Pb3SnS4 (R-3m); GW (G0W0@r2SCAN); calculated smallest direct gap: 0.547 eV
Pd6FeCoAg4 (I4/mmm); HSE12 (remark: not the ground state); calculated band gap: 0.0 eV
GeSi2 (P3m1), +2.4% [0001] uniaxial strain, lateral dimensions fixed; Tersoff (force field); energy relative to the unstrained cell: 6.605 meV/atom; uniaxial stress, positive in tension: 4.163 GPa
Cd5S4Se (Cm); PBEsol; volume: 25 Å³/atom